First-principles data

compound	space group	case	functional	remark	result
intermetallic Pd₃Au₄Cu	C2/m	neutral missing Au atom (next to 4 Au, 3 Cu and 5 Pd), 32-atom cell	DFT (PBEsol)	doubtful: the average over energy may be far from the value at the Fermi level itself, and can even change the other way	density of states within about 0.4 eV of the Fermi level 0.652 states/eV per atom
CoPd2Pt	R3m	-	DFT (PBEsol)	-	lattice constant a 2.703 Å; lattice constant c 26.19 Å; density 14.03 g/cm³; mean distance to the nearest neighbour 2.607 Å; mean distance from Pt to its 12 nearest neighbours 2.700 Å
potassium barium antimonide KBaSb	F4̄3m	(110) facet, 17.3 Å film	HSE06 hybrid DFT	-	calculated smallest direct gap 1.474 eV
titanium cobalt germanide Ti₄Co₇Ge₆	Im3̄m	substitutional Bi on the Ge site, 1 in 12	r²SCAN+rVV10+SOC	-	density of states within about 0.4 eV of the Fermi level 0.774 states/eV per atom